DFT results

We ran MACE-MPA-0 (machine-learned potential) on antiperovskite Sr3SnO (space group Pm-3m) (-1% biaxial strain in the (001) plane) and found that its E(ε) − E(0) is 1.735 meV atom⁻¹ and its mean in-plane stress (negative in compression) is -1.033 GPa.

We ran PET-MAD-S 1.6 (machine-learned potential) on ZrAgZn (space group P-62m) (+2.4% shear strain between [0001] and [1-100]) and found that its E(ε) − E(0) is 1.527 meV atom⁻¹ and its shear stress is 1.119 GPa.

We ran PET-OMat-S (machine-learned potential) on UAl2 (space group Fd-3m) (+1.6% uniaxial strain along [001]) and found that its E(ε) − E(0) is 2.781 meV atom⁻¹ and its tension-positive uniaxial stress is 2.860 GPa.

We ran HSEsol+SOC on AgInGa5 (space group P4/mmm) (+1.2% biaxial strain in the (110) plane) (remark: doubtful) and found that its E(ε) − E(0) is 0.001 meV atom⁻¹.

When ScIn3S6 (space group No. 148) (+1% biaxial strain in the (10-10) plane) is calculated with PBEsol, the E(ε) − E(0) is 1.464 meV atom⁻¹ and the mean in-plane stress (negative in compression) is 1.143 GPa.

When rhombohedral antimony (+4.5% shear strain between [11-20] and [0001]) is calculated with r2SCAN+D3(BJ), the E(ε) − E(0) is 6.945 meV atom⁻¹ and the shear stress is 1.688 GPa.

When MnNi6Zn (space group P-6m2) (-1.2% uniaxial strain along [1-100]) is calculated with r2SCAN (remark: doubtful), the E(ε) − E(0) is 1.180 meV atom⁻¹.

When FeCoPtNi (space group No. 47) (-1% biaxial strain in the (001) plane) is calculated with EAM (force field), the E(ε) − E(0) is 0.979 meV atom⁻¹ and the mean in-plane stress (negative in compression) is -1.389 GPa.

We ran SevenNet-0 (machine-learned potential) on ScCoZn (space group No. 74) (+2% biaxial strain in the (100) plane, other dimensions held) and found that its E(ε) − E(0) is 8.540 meV atom⁻¹ and its mean in-plane stress (negative in compression) is 4.297 GPa.

When TaNbAs2 (space group No. 44) (+2.4% biaxial strain in the (001) plane, other dimensions held) is calculated with HSE06, the E(ε) − E(0) is 27.01 meV atom⁻¹ and the mean in-plane stress (negative in compression) is 10.22 GPa.

When Cu2CdGeSe2Te2 (space group Fmm2) (-2.4% uniaxial strain along [100]) is calculated with PET-OMat-S (machine-learned potential), the E(ε) − E(0) is 2.680 meV atom⁻¹ and the tension-positive uniaxial stress is -1.331 GPa.

When Ag4Zn2SnSiO8 (space group P1) (-2.4% biaxial strain in the (100) plane) is calculated with MACE-MPA-0 (machine-learned potential), the E(ε) − E(0) is 4.779 meV atom⁻¹ and the mean in-plane stress (negative in compression) is -2.175 GPa.

When Sc2Cu6Ge (space group No. 12) (+3% uniaxial strain along [100], other dimensions held) is calculated with r2SCAN (remark: doubtful), the E(ε) − E(0) is 7.580 meV atom⁻¹.

When β-indium monoselenide (+2% uniaxial strain along [0001], other dimensions held) is calculated with r2SCAN+D3(BJ), the E(ε) − E(0) is 1.081 meV atom⁻¹ and the tension-positive uniaxial stress is 0.539 GPa.

When GdMn2Si2 (space group I4/mmm) (-0.8% biaxial strain in the (001) plane) is calculated with SevenNet-l3i5 (machine-learned potential), the E(ε) − E(0) is 1.400 meV atom⁻¹ and the mean in-plane stress (negative in compression) is -1.777 GPa.

We ran PET-OMAD-S (machine-learned potential) on CsZnP (space group P-6m2) (-1.6% uniaxial strain along [1-100]) and found that its E(ε) − E(0) is 1.930 meV atom⁻¹ and its tension-positive uniaxial stress is -1.447 GPa.